Formula & Space group & System & Method & Remark & Result \\
\hline
Ca2PtH4 & I4/mmm & - & B3PW91 & - & calculated minimum direct band gap 1.584 eV \\
tetragonal MgCu$_{2}$HfTe$_{4}$ & I$\bar{4}$2m & - & PET-OMat-S (machine-learned potential) & - & compression modulus 45 GPa \\
GeSiO4 & Cmmm & +2% biaxial strain in the (001) plane, other dimensions held & r2SCAN & - & avg. NN distance r$_{NN}$ 1.825 angstrom; shortest center-to-vertex distance in the Ge coordination polyhedron 1.863 angstrom; maximum first-shell Ge–neighbour separation r$_{max}$ 1.970 angstrom \\
NbW4TiC6 & P-6m2 & - & PBEsol & - & elastic tensor component C$_{13}$ 160.8 GPa; elastic tensor component C$_{33}$ 853.1 GPa; elastic tensor component C$_{44}$ 157.7 GPa; largest single-site spin moment (m$_{max}$) 0.304 μ_B; ν$_{H}$ 0.260; longitudinal sound speed in the polycrystalline material 7.003 km s⁻¹ \\
RbBeP & P63/mmc & - & PBEsol & without LO-TO splitting & highest Γ-point phonon frequency 595 cm^-1 \\
cubic TiAl$_{3}$ & - & sheared by +4.5% between the [110] and [001] axes & r2SCAN & - & DOS near E$_{F}$ (about ±0.2 eV) 0.553 states/eV per atom; mean Fermi velocity ⟨v$_{F}$⟩ 5.277 10⁵ m/s; energy difference ΔE with respect to the unstrained lattice 8.716 meV/atom; shear stress τ 4.041 GPa \\
tetragonal ordered LaIn$_{0.5}$Ga$_{0.5}$ & P4/mmm & - & PBEsol+D3(BJ) & - & DOS near E$_{F}$ (about ±0.2 eV) 0.618 states/eV per atom; mean Fermi velocity ⟨v$_{F}$⟩ 3.306 10⁵ m/s \\
monoclinic Ba$_{3}$Hf$_{2}$TiP$_{6}$ & C2/m & - & r2SCAN & - & average distance d$_{avg}$ from Ti to the 6 nearest atoms 2.614 angstrom; average distance d$_{avg}$ from Hf to the 6 nearest atoms 2.673 angstrom \\
tetragonal Ti$_{6}$Ga$_{2}$C & P4/mmm & - & PET-MAD-S 1.6 (machine-learned potential) & - & elastic tensor component C$_{44}$ 57.48 GPa; ν$_{H}$ 0.312; longitudinal sound speed in the polycrystalline material 5.998 km s⁻¹; isotropic aggregate V$_{S}$ 3.137 km s⁻¹; elastic-constant Debye temperature T$_{D}$ 422.9 K \\
hexagonal Sn$_{2}$CGe & P6$_{3}$mc & -3.6% biaxial strain in (10$\bar{1}$0), no Poisson relaxation & PBEsol & without LO-TO splitting & highest Γ-point phonon frequency 583 cm^-1 \\
MgAlIn2 & I-4m2 & -3% biaxial strain in the (001) plane & LDA & - & DOS near E$_{F}$ (about ±0.2 eV) 0.401 states/eV per atom; mean Fermi velocity ⟨v$_{F}$⟩ 12.93 10⁵ m/s; mean biaxial stress (tension positive) -0.879 GPa \\
tetragonal Ir$_{2}$NiGa & P4/mmm & - & r2SCAN & - & E$_{form}$ -0.21 eV/atom \\
rhombohedral ZnIn$_{2}$GeO$_{6}$ & R3 & - & LDA & - & conduction-band effective mass 0.19 m_e \\
tetragonal BaMgGeSe$_{4}$ & P4/nbm & - & PBEsol & - & hole effective mass (harmonic mean over directions) 0.662 m_e; isotropic shear modulus μ (Hill approximation) 11.48 GPa; Young's modulus (Voigt–Reuss–Hill average) 29.79 GPa; elastic tensor component C$_{11}$ 42.53 GPa; elastic tensor component C$_{12}$ 14.79 GPa \\
orthorhombic ordered Nb$_{0.5}$Ta$_{0.5}$Al & Cmmm & - & BEEF-vdW & - & calculated band gap 0.00 eV \\
rhombohedral Sc4HgAs4S & R3m, #160 & - & HSE06 & - & E$_{form}$ -0.96 eV/atom \\